TiVNb₂N₂ [No. 44]; DFT (PBEsol); min. optical phonon freq. at Γ (imag. as negative) 157.4 1/cm
GaAl2As2Sb [Pm]; MACE-MPA-0 (machine-learned potential); formation energy per atom -0.34 eV atom⁻¹
W₂N₃ [No. 194]; rVV10; N(E) within ~0.2 eV of EF 0.405 states/eV per atom
D022 VAl₃ [No. 139]; optB88-vdW (remark: without LO-TO splitting); ω_max(Γ) 368 1/cm
Sc₂PBi [No. 194], under 0.5 GPa pressure; DFT (PBEsol) (remark: without LO-TO splitting); ω_max(Γ) 341 1/cm
CoNiB₂ [No. 38], under 4 GPa pressure; r2SCAN+rVV10; N(E) within ~0.2 eV of EF 0.472 states/eV per atom; avg. Fermi velocity vF 3.581 10⁵ m/s; direction-averaged Drude plasma frequency 5.081 eV; bulk resistivity × MFP, directional mean 7.924 10⁻¹⁶ Ω m²
TaIrGe [P-6m2]; vdW-DF-cx (remark: doubtful); avg. Fermi velocity vF 4.665 10⁵ m/s
HfPt₂S₂Se₄ [No. 8]; rVV10; formation energy per atom -0.71 eV atom⁻¹
SrLa2Ag [P4mm]; r2SCAN meta-GGA; formation energy per atom -0.09 eV atom⁻¹
ZnSb₂ [No. 98]; optB88-vdW; volume 28.5 A^3/atom
Ca₂ScNbO₆ [No. 148]; vdW-DF3-opt2; calculated band gap 3.27 eV
RbCdAsF₆ [No. 149]; r2SCAN meta-GGA; formation energy per atom -2.39 eV atom⁻¹
rutile TiO2 [P42/mnm]; DFT (PBEsol); calculated band gap 1.87 eV [measured: band gap = 3.03 eV (rutile, bulk)]
K₄BaSnSe₂Te₂ [No. 6]; DFT (PBEsol); effective mass of electrons 0.91 m₀
Cd₂Sn₄Se₅Te [No. 156], in the Pb₂Sn₄Se₅Te lattice; HSE06 hybrid DFT; calculated direct gap Eg,dir 0.812 eV
Ag2CdI4 [I-42m], +2.4% biaxial strain in the (100) plane, other dimensions held; HISS; min. optical phonon freq. at Γ (imag. as negative) 28.48 1/cm
3R-WS2 [R3m], -1.2% biaxial strain in the (0001) plane; rev-vdW-DF2; lattice parameter a 3.136 Å; c-axis lattice parameter 18.67 Å; crystallographic density Dx 7.769 g cm⁻³; ⟨dNN⟩ 2.410 Å; min. W–1NN distance 2.409 Å; longest W–X distance (X = first-shell neighbor) 2.410 Å [measured: unstrained WS2 (3R, R3m): density = 7.73 g/cm³; unstrained WS2 (rhombohedral, R3m): a = 3.162, c = 18.5 Å]
KAgSiF6 [P312]; PET-MAD-S 1.6 (machine-learned potential); stiffness matrix element C44 13.34 GPa; polycrystalline Poisson's ratio ν (Hill average) 0.344; speed of sound (longitudinal, polycrystalline) 3.643 km/s; speed of sound (shear waves, polycrystal) 1.775 km/s; Debye temperature from elastic constants 236.3 K
NdHI₂ [No. 194], shear strain of +2.25% between the [11-20] and [0001] directions; HSE06+D3(BJ) (remark: doubtful: the run may have ended in a false, metastable or unconverged electronic or spin state); calculated band gap 2.78 eV
BIn3N3P [Amm2]; r2SCAN+rVV10; volume 14.7 A^3/atom
InGaAsSb [No. 25], ε = -4.5% along [100], all other strain components zero; DFT (PBEsol) (remark: without LO-TO splitting); ω_max(Γ) 246 1/cm
Li₂RhSb [No. 216]; HSE06 hybrid DFT; bulk elastic modulus 94 GPa
Cd₃Hg₂Se₅ [No. 119], under uniaxial strain of +1% in the [100] direction; HSE06 hybrid DFT; volume 29.3 A^3/atom
TaPt [No. 129]; DFT (PBEsol); formation energy per atom -0.62 eV atom⁻¹
In2Al2NP3 [Pmm2], +3% uniaxial strain along [010], other dimensions held; DFT (PBEsol); energy difference ΔE with respect to the unstrained lattice 8.677 meV atom⁻¹; uniaxial stress (tension positive) 4.653 GPa
ReSSe [No. 164]; OFR2 (remark: doubtful: it includes the strain energy of another functional's geometry); formation energy per atom -0.18 eV atom⁻¹
Cd₂SnSiAs₄ [No. 121]; DFT-LDA; min. optical phonon freq. at Γ (imag. as negative) 47.26 1/cm
Mn₂AuGe [No. 123]; r2SCAN+rVV10; magnetic moment 2.05 μ_B/atom
TiRu₅ [No. 65]; HSE06 hybrid DFT; calculated band gap 0.00 eV
Nb₂N₂SO [No. 2]; r2SCAN+D3(BJ)-ATM; volume 12.2 A^3/atom
K₂B₂ZrO₆ [No. 166]; DFT-LDA; calculated band gap 3.46 eV
Y₂In₂S [No. 166]; DFT (PBEsol); formation energy per atom -0.99 eV atom⁻¹